First-principles data

## AlZnTmGe2 [P3m1, trigonal]
r2SCAN meta-GGA results
formation energy per atom: -0.50 eV atom⁻¹

## MoZrO5 [C2/c, monoclinic]
HSE06 hybrid DFT results
formation energy per atom: -2.57 eV atom⁻¹

## Ir3Ni5 [Cmmm, orthorhombic]
r2SCAN meta-GGA results
formation energy per atom: 0.05 eV atom⁻¹

## YPt5Si3 [Cmcm]
r2SCAN meta-GGA results
formation energy per atom: -0.89 eV atom⁻¹

## Zr2PS2 [R-3m, rhombohedral]
r²SCAN+rVV10 results
formation energy per atom: -1.68 eV atom⁻¹

## Hf4Y16N20Cl [P1, triclinic], NSP calculation
r2SCAN meta-GGA results
formation energy per atom: -1.85 eV atom⁻¹

## CaGeVO4 [Pnma, orthorhombic]
r²SCAN+U results
formation energy per atom: -2.50 eV atom⁻¹

## Zr15NdO32 [P1, triclinic]
DFT (PBEsol) results
formation energy per atom: -3.45 eV atom⁻¹